{"formula": "ReSeTe", "sg": "P-1", "xc": "DFT-r2SCAN", "rigidity modulus [GPa]": 24, "Young's modulus (Y) [GPa]": 59}
{"formula": "ordered Hg0.5Cd0.5Te", "sg": "R3m", "xc": "r²SCAN+rVV10", "rigidity modulus [GPa]": 13, "Young's modulus (Y) [GPa]": 36}
{"formula": "CrGaO3", "sg": "C2/c", "xc": "r²SCAN+U", "rigidity modulus [GPa]": 81, "Young's modulus (Y) [GPa]": 213}
{"formula": "Hf3FeGe3", "sg": "C2/m", "xc": "DFT-r2SCAN", "rigidity modulus [GPa]": 76, "Young's modulus (Y) [GPa]": 194}
{"formula": "Mo2NbRe", "sg": "F-43m", "xc": "DFT-r2SCAN", "rigidity modulus [GPa]": 135, "Young's modulus (Y) [GPa]": 348}
{"formula": "ScRuAl", "sg": "P-6m2", "xc": "DFT-r2SCAN", "rigidity modulus [GPa]": 27, "Young's modulus (Y) [GPa]": 76}
{"formula": "MnO3Ti-II", "xc": "r²SCAN+U+rVV10", "rigidity modulus [GPa]": 79, "Young's modulus (Y) [GPa]": 206}
{"formula": "BPd2", "sg": "Pnnm", "xc": "DFT-PBEsol", "rigidity modulus [GPa]": 51, "Young's modulus (Y) [GPa]": 141}